When a Ga atom (with a share of the trapped electrons; neighbours O at 1.86, 1.92 and 1.96 Å; nearest metal Zn at 2.44 Å; 3.38 Å from the defect) at interstitial H (charge -1; as a hydroxyl; nearest metals Zn at 2.2 Å, Zn at 2.3 Å, Ga at 2.4 Å, Ga at 2.5 Å and Zn at 2.6 Å) in amorphous Ga-Zn oxide (Ga:Zn = 1:1) is calculated with HSE06 on r2SCAN geometries (remark: such values missed their lab check; a learned potential made the glass; metals trap two of the electrons; includes a lasting rearrangement of the glass), the gallium-71 quadrupolar coupling C_Q is -27.8 MHz and the EFG asymmetry parameter η is 0.20.

We ran r²SCAN on a Ga atom (bonded to 5 O; 2.85 Å from the defect) at interstitial H (charge -1; as H on metal; nearest metals Ga at 1.6 Å, Ga at 2.8 Å, Ga at 2.9 Å, Ga at 3.0 Å and Ga at 3.2 Å) in amorphous Ga2O3 (remark: such values missed their lab check; a learned potential made the glass; usually not the lowest form at this charge) and found that its gallium-71 quadrupolar coupling C_Q is 14.6 MHz and its EFG asymmetry parameter η is 0.48.

When a Ga atom (bonded to 4 O at 1.84 to 1.87 Å) in a-InGaZnO (In:Ga:Zn = 1:4:1) (defect-free, melt-quenched sample 3) is calculated with r2SCAN with semicore states (remark: such values missed their lab check; a learned potential made the glass), the gallium-71 quadrupolar coupling C_Q is -21.6 MHz.

When a Ga atom (neighbours O at 1.86, 1.91, 2.10 and 2.22 Å; H at 1.55 Å; nearest metal Ga at 2.90 Å; 1.55 Å from the defect) at an O vacancy holding two H (charge +2; as one H on metal and a hydroxyl; the missing O was bonded to 2 In and 1 Ga; nearest metals Ga at 1.9 Å, In at 2.7 Å, Ga at 3.0 Å, Ga at 3.2 Å and In at 3.4 Å) in amorphous indium gallium oxide with an atomic In:Ga ratio of 1:2 is calculated with LAK on r2SCAN geometries (remark: such values missed their lab check; a learned potential made the glass), the gallium-71 quadrupolar coupling C_Q is -37.5 MHz and the EFG asymmetry parameter η is 0.56.

When a Ga atom (bonded to 4 O; 3.55 Å from the defect) at an O vacancy holding one H (charge -1; as H on metal; the missing O was bonded to 2 Ga and 1 Zn; nearest metals Ga at 1.5 Å, Ga at 1.5 Å, Zn at 2.0 Å, Zn at 3.8 Å and In at 3.8 Å) in amorphous InGaZnO4 is calculated with r²SCAN (remark: such values missed their lab check; a learned potential made the glass; metals trap two of the electrons, and in HSE06 such forms are almost never as stable as charge +1), the gallium-71 quadrupolar coupling C_Q is 11.3 MHz and the EFG asymmetry parameter η is 0.28.

We ran HSE06 on r2SCAN geometries on a Ga atom (bonded to 4 O; 2.75 Å from the defect) at an O vacancy with one H 5.5 Å away (charge +1; as H on metal; the missing O was bonded to 1 In and 2 Ga; the metals nearest to the vacant site are Ga at 1.8 Å, Ga at 2.1 Å, In at 2.3 Å, Ga at 2.8 Å and Ga at 3.3 Å) in a-InGaZnO (In:Ga:Zn = 2:3:1) (remark: such values missed their lab check; a learned potential made the glass; the sign means little, as η is near 1) and found that its gallium-71 quadrupolar coupling C_Q is -17.5 MHz.

We ran HSE06 on r2SCAN geometries on a Ga atom (with a share of the trapped electrons; neighbours O at 1.86, 1.90 and 1.91 Å; nearest metal In at 2.70 Å; 1.71 Å from the defect) at an O vacancy with one H 2.9 Å away (charge -1; as H on metal; the missing O was bonded to 2 In, 1 Ga and 1 Zn; the metals nearest to the vacant site are In at 1.4 Å, Ga at 1.7 Å, In at 2.5 Å, Zn at 2.5 Å and In at 3.6 Å) in a-InGaZnO (In:Ga:Zn = 3:1:1) (remark: such values missed their lab check; a learned potential made the glass; metals trap two of the electrons, and in HSE06 such forms are almost never as stable as charge +1) and found that its gallium-71 quadrupolar coupling C_Q is 13.4 MHz and its EFG asymmetry parameter η is 0.70.

We ran r²SCAN on a Ga atom (bonded to 5 O; 3.15 Å from the defect) at an O vacancy with two H 3.6 and 3.9 Å away (charge +2; as one H on metal and a hydroxyl; the missing O was bonded to 1 In and 3 Zn; the metals nearest to the vacant site are Zn at 1.7 Å, Zn at 2.2 Å, Zn at 2.2 Å, In at 2.5 Å and Zn at 3.0 Å) in amorphous In-Ga-Zn oxide (In:Ga:Zn = 2:1:3) (remark: such values missed their lab check; a learned potential made the glass) and found that its gallium-71 quadrupolar coupling C_Q is 7.6 MHz and its EFG asymmetry parameter η is 0.32.

When a Ga atom (neighbours O at 1.83, 1.85 and 1.87 Å; H at 1.55 Å; nearest metal Ga at 3.08 Å; 1.55 Å from the defect) at an O vacancy holding one H (charge -1; as H on metal; the missing O was bonded to 3 Ga and 1 Zn; nearest metals Ga at 1.6 Å, Ga at 1.7 Å, Ga at 2.3 Å, Zn at 2.6 Å and Ga at 3.4 Å) in amorphous gallium zinc oxide with an atomic Ga:Zn ratio of 5:1 is calculated with LAK on r2SCAN geometries (remark: such values missed their lab check; a learned potential made the glass; metals trap two of the electrons), the gallium-71 quadrupolar coupling C_Q is -22.1 MHz and the EFG asymmetry parameter η is 0.41.

When a Ga atom (bonded to 4 O at 1.81 to 1.87 Å) (the lower in coupling of 2 such) in amorphous In-Ga oxide (In:Ga = 1:5) (defect-free, quenched sample 6) is calculated with LAK on r2SCAN geometries (remark: such values missed their lab check; a learned potential made the glass), the gallium-71 quadrupolar coupling C_Q is -15.4 MHz.

When a Ga atom (neighbours O at 1.97, 1.99, 2.00 and 2.00 Å; H at 1.57 Å; nearest metal Ga at 2.99 Å; 1.57 Å from the defect) at interstitial H (charge -1; as H on metal; nearest metals Ga at 1.6 Å, Ga at 2.7 Å, Ga at 2.9 Å, Zn at 3.2 Å and Zn at 3.4 Å) in a-InGaZnO (In:Ga:Zn = 1:2:1) is calculated with HSE06 on r2SCAN geometries (remark: such values missed their lab check; a learned potential made the glass; usually not the lowest form at this charge), the gallium-71 quadrupolar coupling C_Q is -35.0 MHz and the EFG asymmetry parameter η is 0.61.

We ran HSE06 on r2SCAN geometries on a Ga atom (with a share of the trapped electrons; neighbours O at 1.87, 1.89 and 1.94 Å; nearest metal Ga at 2.67 Å; 1.43 Å from the defect) at an O vacancy (charge 0; the missing O was bonded to 2 Ga and 1 Zn; nearest metals Ga at 1.4 Å, Ga at 1.7 Å, Zn at 2.1 Å, Ga at 3.5 Å and Ga at 3.8 Å) in amorphous gallium zinc oxide with an atomic Ga:Zn ratio of 2:1 (remark: such values missed their lab check; a learned potential made the glass; the sign means little, as η is near 1) and found that its gallium-71 quadrupolar coupling C_Q is -13.4 MHz and its EFG asymmetry parameter η is 0.90.